Within DFT (r2SCAN), Y₁₂Ni₆Cd (Im-3) is found to have a modulus of rigidity (G) of 26 GPa and a modulus of elasticity of 68 GPa.
Within hybrid DFT (HSE06), BaZr(BO3)2 (R-3c) is found to have a calculated bandgap of 6.04 eV.